Simulation summary

When a V(Ni)^{×} center in orthorhombic Ni2Si3Ti3 (Cmcm) (48-atom supercell, elemental reference states) is calculated with SevenNet-0 (machine-learned potential), the formation energy E_f is 1.5 eV.
We ran r²SCAN+SOC on a V(Ag)^{×} center (site 2 of 4) in triclinic Ag2Pt3 (P1) (in the platinum-rich limit, using a cell of 30 atoms) (remark: doubtful: it includes the strain energy of another functional's geometry) and found that its formation energy E_f is 1.1 eV.
When a V(W)^{×} center in cubic NNi2W3 (P4132) (24-atom supercell, elemental reference states) is calculated with DFT (LDA) (remark: doubtful: it includes the strain energy of another functional's geometry), the formation energy E_f is 2.7 eV.
We ran DFT-HSE06 on a neutral Ge-on-Cu antisite in SrCuGe (P63/mmc) (24-atom cell, from the pure elements) (remark: doubtful: it includes the strain energy of another functional's geometry) and found that its formation energy E_f is -1.1 eV.
We ran rMS-RPBEl on an Al(Ni)^{×} center in tetragonal AlCu2Ni (I-4m2) (32-atom supercell, elemental reference states) (remark: doubtful: it includes the strain energy of another functional's geometry) and found that its formation energy E_f is 0.5 eV.
We ran rVV10 on an In(i)^{×} center in triclinic Ga3In5SSe7 (P1) (32-atom supercell, elemental reference states) (remark: doubtful) and found that its formation energy E_f is 1.1 eV.
We ran rev-vdW-DF2 on a Mo(W)^{×} center in trigonal Mo2S5TeW (P3m1) (63-atom supercell, elemental reference states) (remark: doubtful: it includes the strain energy of another functional's geometry) and found that its formation energy E_f is -0.1 eV.
We ran r²SCAN-L on a V(B)^{×} center in monoclinic BCa3Ir2 (C2/c) (24-atom supercell, elemental reference states) (remark: doubtful: it includes the strain energy of another functional's geometry) and found that its formation energy E_f is 1.3 eV.
When a V(Zr)^{×} center (site 2 of 2) in rhombohedral MoN2Zr (R-3) (48-atom supercell, elemental reference states) is calculated with DFT-r2SCAN, the formation energy E_f is 4.4 eV.
When an As(In)^{×} center in tetragonal As4Ga3In2Sb (I-4m2) (30-atom supercell, elemental reference states) is calculated with DFT-HSE06 (remark: doubtful: it includes the strain energy of another functional's geometry), the formation energy E_f is 1.7 eV.
When a neutral As-on-P antisite in Sc2PAs (P4/mmm) (32-atom cell, from the pure elements) is calculated with DFT-r2SCAN, the formation energy E_f is 0.1 eV.
When a neutral Cu vacancy in Co4NiCu (P-6) (36-atom cell, from the pure elements) is calculated with r²SCAN+rVV10, the formation energy E_f is 1.5 eV.
When a V(Al)^{×} center (site 2 of 5) in monoclinic Al5GaN5P (Cm) (36-atom supercell, elemental reference states) is calculated with MACE-MPA-0 (machine-learned potential), the formation energy E_f is 2.3 eV.
We ran r²SCAN+rVV10 on a neutral Ta vacancy in Ta4IrCo (P4/mcc) (24-atom cell, from the pure elements) and found that its formation energy E_f is 3.8 eV.
When a Sn(Fe)^{×} center (next to 8 Fe and 3 Sn) in trigonal Fe5Sn (P-3m1) (in the tin-rich limit, using a cell of 36 atoms) is calculated with AM05 (remark: doubtful: it includes the strain energy of another functional's geometry), the formation energy E_f is 2.0 eV.
We ran DFT-r2SCAN on a neutral Ni vacancy in La2NiZnO6 (C2/m) (40-atom cell, from the pure elements) and found that its formation energy E_f is 7.5 eV.
We ran DFT-HSE06 on a P(Ga)^{×} center (site 2 of 5) in monoclinic ordered In0.375Ga0.625P (Cm) (48-atom supercell, elemental reference states) (remark: doubtful: it includes the strain energy of another functional's geometry) and found that its formation energy E_f is 3.1 eV.
We ran rVV10 on a V(Pt)^{×} center (site 1 of 3) in tetragonal Al3La2Pt4Sn (P-4m2) (30-atom supercell, elemental reference states) (remark: doubtful: it includes the strain energy of another functional's geometry) and found that its formation energy E_f is 2.0 eV.
We ran N12 on a V(N)^{×} center (next to 4 Hf and 2 Nb) in orthorhombic HfN2Nb (Pbcm) (32-atom supercell, elemental reference states) (remark: doubtful: it includes the strain energy of another functional's geometry) and found that its formation energy E_f is 2.9 eV.
We ran DFT-PBEsol on a V(Se)^{×} center in orthorhombic ordered SnSe0.25Te0.75 (Cmmm) (32-atom supercell, elemental reference states) and found that its formation energy E_f is 2.3 eV.
When a S(Rh)^{×} center in monoclinic FeRhS4 (P21/c) (24-atom supercell, elemental reference states) is calculated with DFT-r2SCAN, the formation energy E_f is 5.0 eV.
We ran r²SCAN-L on a neutral B vacancy in Li2BF5 (I41/amd) (32-atom cell, from the pure elements) (remark: doubtful: it includes the strain energy of another functional's geometry) and found that its formation energy E_f is 13.3 eV.
When a V(Cd)^{×} center (site 4 of 5) in monoclinic Cd5S3Se3Zn (Pm) (24-atom supercell, elemental reference states) is calculated with SG4, the formation energy E_f is 3.4 eV.
When a V(Nb)^{×} center (site 3 of 3) in tetragonal CuNb5Pt4 (P4/mmm) (40-atom supercell, elemental reference states) is calculated with PET-OMAD-S (machine-learned potential), the formation energy E_f is 2.1 eV.